CdZn4Te4S (space group Imm2) | r2SCAN meta-GGA (remark: no self-trapped carrier was found) | self-trapped hole (STH) binding energy: 0.00 eV
orthorhombic BaZnOSe (space group Cmcm, No. 63) | r2SCAN meta-GGA (remark: no self-trapped carrier was found) | self-trapped hole (STH) binding energy: 0.00 eV
orthorhombic Zn2InPN4 (space group Pmn21, No. 31) | r2SCAN+rVV10 (remark: no self-trapped carrier was found) | self-trapped hole (STH) binding energy: 0.00 eV
orthorhombic TlO(OH) (space group Pnma, No. 62) | r2SCAN meta-GGA | self-trapped hole (STH) binding energy: 0.17 eV | separation between the STH level and the top of the valence band: 0.95 eV
trigonal MgGeTeO6 (space group P-31c, No. 163) | r2SCAN meta-GGA | self-trapped hole (STH) binding energy: 0.76 eV | separation between the STH level and the top of the valence band: 1.93 eV
monoclinic CdZn2O3 (space group Cc, No. 9) | r2SCAN meta-GGA (remark: no self-trapped carrier was found) | self-trapped hole (STH) binding energy: 0.00 eV
tetragonal BeCdSi2P4 (space group I-4, No. 82) | r2SCAN meta-GGA (remark: no self-trapped carrier was found) | self-trapped hole (STH) binding energy: 0.00 eV
monoclinic LaSb3O9 (space group P21/m, No. 11) | r2SCAN meta-GGA | self-trapped hole (STH) binding energy: 0.991 eV | separation between the STH level and the top of the valence band: 2.08 eV